{"compound": "melt-quenched amorphous InGaZnO4 (quench rate 3 K/ps)", "system": "Ga atom (bonded to 5 O; 3.50 Å from the defect) at an O vacancy holding one H (charge +1; as H on metal; the missing O was bonded to 1 Ga and 3 Zn; nearest metals Ga at 1.8 Å, Zn at 1.9 Å, Zn at 2.9 Å, Zn at 3.1 Å and Ga at 3.3 Å)", "method": "HSE06 on r2SCAN geometries", "remark": "such values missed their lab check; a learned potential made the glass; includes a lasting rearrangement of the glass", "⁷¹Ga quadrupolar coupling constant C_Q [MHz]": -7.8}
{"compound": "amorphous In-Ga-Zn oxide (In:Ga:Zn = 1:3:2)", "system": "Ga atom (bonded to 4 O at 1.85 to 2.00 Å), defect-free, quenched sample 2", "method": "r2SCAN meta-GGA", "remark": "such values missed their lab check; a learned potential made the glass", "⁷¹Ga quadrupolar coupling constant C_Q [MHz]": 23.2, "electric-field-gradient (EFG) asymmetry η": 0.75}